{"formula": "diamond cubic Si", "sg": "Fd-3m", "case": "F on Si's site, charge +1, F relaxed off the site", "xc": "PBEsol (partly with r2SCAN force constants) + T-matrix", "remark": "not checked against measurements; from a small supercell, whose images affect the defect strongly; rough, as an atom is too loosely held to be harmonic", "resonant phonon-scattering frequency [THz]": 1.4}
{"formula": "4H-SiC", "sg": "P63mc", "case": "Fe on Si's site, 4H polytype, hexagonal (h) Si site, neutral", "xc": "HSE06 (partly with r2SCAN force constants) + T-matrix", "remark": "not checked against measurements; from a small supercell, whose images affect the defect strongly", "resonant phonon-scattering frequency [THz]": 6.9}
{"formula": "cubic diamond (carbon)", "case": "F at an interstitial site (F_{i}), q = +1", "xc": "HSE06 (partly with r2SCAN force constants) + T-matrix", "remark": "not checked against measurements; from a small supercell, whose images affect the defect strongly; rough, as an atom is too loosely held to be harmonic", "resonant phonon-scattering frequency [THz]": 2.3}
{"formula": "zinc-blende GeSi", "sg": "F-43m", "case": "Pb on Ge's site, ordered model, neutral", "xc": "PBEsol (partly with r2SCAN force constants) + T-matrix", "remark": "not checked against measurements; the real, disordered material conducts heat much less well", "resonant phonon-scattering frequency [THz]": 1.7}